DFT results

- trigonal YScInN3 (P3m1, no. 156), neutral interstitial H atom, simulation box of 24 atoms: PBE displacement d_max of the most displaced host atom 0.123 Å
- In3GaTeSe3 (P3m1), neutral Se interstitial, 32-atom cell: PBE+D3(BJ) displacement d_max of the most displaced host atom 0.995 Å